Simulation summary

crystal  space group  system  theory  remark  result
ZrN (zirconium(III) nitride)  Fm$\bar{3}$m  vacant N site at the coherent twin boundary whose (111) twinning plane passes through the cation sites  r2SCAN meta-GGA  not checked against measurements; the reference site may not be converged  segregation energy at the site closest to the fault plane (negative = bound) 0.000 eV
Cu (copper)  Fm$\bar{3}$m  Fe_Cu at the ISF on the (111) plane  PBEsol on r²SCAN geometries  not checked against measurements  segregation energy at the site closest to the fault plane (negative = bound) 0.046 eV; segregation energy at the lowest-energy site near the fault (negative = bound) -0.004 eV
Ru  P63/mmc  Hf on Ru's site at the top of the slip by 1/3[-12-10] on (10-10)  PBEsol on r²SCAN geometries  not checked against measurements; the reference site may not be converged  segregation energy at the site closest to the fault plane (negative = bound) -0.917 eV
C_Ta defect 1.2 Å beneath the Si-terminated (10$\bar{1}$2) surface of TaSi$_{2}$  -  carbon relaxes away from the ideal site  r²SCAN+rVV10 on rescaled rev-vdW-DF2 geometries  the same calculation in rev-vdW-DF2 missed its lab check on pure metals; metastable, as the impurity lies lower away from the site; reference state: a host atom moved far off its site; reference state: metastable, as the impurity lies lower away from the site  segregation energy ΔE$_{seg}$ referenced to a like site 4.2 Å beneath the surface (negative values favour this site) -1.85 eV
Nb (columbium)  Im$\bar{3}$m  bismuth on a niobium site at a coherent twin boundary (CTB) on (112), laterally displaced from the ideal structure  RPBE on r²SCAN geometries  not checked against measurements; the reference site may not be converged  segregation energy at the site closest to the fault plane (negative = bound) -0.047 eV
InP  F-43m  Mg on In's site at the intrinsic stacking fault on (111), charge -1  PBEsol on rescaled r²SCAN geometries (VASP)  not checked against measurements; uncertain by about 0.005 eV from the potential step across the fault  dopant segregation energy at the site closest to the fault plane, taken from the side of the polar fault with the lower dopant energy, negative values meaning segregation is favored 0.011 eV; dopant segregation energy at the most favorable site near the fault, taken from the side of the polar fault with the lower dopant energy, negative values meaning segregation is favored -0.002 eV
CdTe (cadmium(II) telluride)  F$\bar{4}$3m  Cl_Te at the ISF on the (111) plane, charge state +1  PBEsol on r²SCAN geometries  not checked against measurements  dopant segregation energy at the site closest to the fault plane, taken from the side of the polar fault with the lower dopant energy, negative values meaning segregation is favored -0.010 eV; dopant segregation energy at the most favorable site near the fault, taken from the side of the polar fault with the lower dopant energy, negative values meaning segregation is favored -0.012 eV
Al3Sc  Pm-3m  Al vacancy at the coherent twin boundary on (111), a mirror twin  RPBE on rescaled r²SCAN geometries (VASP)  not checked against measurements  segregation energy at the site closest to the fault plane (negative = bound) -0.123 eV
Ir (iridium)  Fm$\bar{3}$m  Re substituting for Ir at the unstable stacking fault for 1/6[11$\bar{2}$] slip on (111)  RPBE on r²SCAN geometries  not checked against measurements  segregation energy at the site closest to the fault plane (negative = bound) 0.103 eV; segregation energy at the lowest-energy site near the fault (negative = bound) -0.119 eV
AlSb (aluminium antimonide)  F$\bar{4}$3m  C_Al at the ISF on the (111) plane, charge state +1  PBEsol on rescaled r²SCAN geometries (VASP)  not checked against measurements; uncertain by about 0.005 eV from the potential step across the fault  dopant segregation energy at the site closest to the fault plane, taken from the side of the polar fault with the lower dopant energy, negative values meaning segregation is favored 0.007 eV; dopant segregation energy at the most favorable site near the fault, taken from the side of the polar fault with the lower dopant energy, negative values meaning segregation is favored -0.018 eV
AlAs (aluminium arsenide)  F$\bar{4}$3m  He interstitial at the (111) intrinsic stacking fault, charge state 0  r2SCAN meta-GGA  not checked against measurements  segregation energy at the lowest-energy site in the fault (negative = bound) -0.185 eV
GaN  P63mc  Si on Ga's site at the prismatic stacking fault on (11-20), with a shift of 1/2[1-101], charge +1  PBEsol on r²SCAN geometries  not checked against measurements  segregation energy at the site closest to the fault plane (negative = bound) 0.021 eV; segregation energy at the lowest-energy site near the fault (negative = bound) -0.194 eV